r²SCAN+rVV10 gives a surface Al atom (bonded to F and 3 N; 1.8 Å below the adsorbate-free surface's top heavy atom) beside reacted ZnEt2 (split into C2H5Zn (on F) and C2H5 (on Al)) on (0001) surface of AlN with three fluorine atoms for every four outermost aluminum atoms (surface concentration Γ = 1.00 nm⁻²) (remark: the slab has an unscreened polarization field; other products may be lower) an Al–F bond length of 1.72 Å, a smallest bond length d(Al–N) of 1.88 Å and a maximum Al–N bond length of 1.90 Å.